Simulation summary

| Formula | Space group | System | Functional | Remark | O 1s EB(defective) − EB(pristine) in the initial-state picture for an atom 0.7 Å from the defect centre [eV] | O 1s EB(defective) − EB(pristine) in the initial-state picture for an atom 2.1 Å from the defect centre [eV] | O 1s EB(defective) − EB(pristine) in the initial-state picture for an atom 2.6 Å from the defect centre [eV] | O 1s EB(defective) − EB(pristine) in the initial-state picture for an atom 2.7 Å from the defect centre [eV] | O 1s EB(defective) − EB(pristine) in the initial-state picture for an atom 2.8 Å from the defect centre [eV] | Initial-state O 1s BE shift vs. pristine bulk (one atom at 2.9 Å from the defect center, lower-valued of 2 distinct environments there) [eV] |
|---|---|---|---|---|---|---|---|---|---|---|
| α-quartz GeO2 | P3121 | Hf substituting for Ge paired with P substituting for Ge, net charge +1 e | r²SCAN | such values missed their lab check | 1.03 | 1.51 | 0.10 | 1.58 | 0.92 | 0.09 |